First-principles data

[rev-vdW-DF2] CH adsorbed on Si-terminated Mo3Si(110) precovered with 11.8 N per nm², 1.35 nm² cell (remark: the surface itself rearranges; the layer rearranges into a higher form than its reference, and a lower one may exist; the layer has a lower arrangement that the search missed; may include a further rebuilding of the surface): closest C(ads)–Si(surf) contact = 1.83 angstrom, closest C(ads)–Mo(surf) contact = 2.32 angstrom, intramolecular C–H bond length of the adsorbed species = 1.10 angstrom
[rev-vdW-DF2] CH2CHCHCH2/MoSi2(10-11) (hexagonal phase, Si termination): closest C(ads)–Si(surf) contact = 1.94 angstrom, longest C–C bond in the adsorbed species = 1.50 angstrom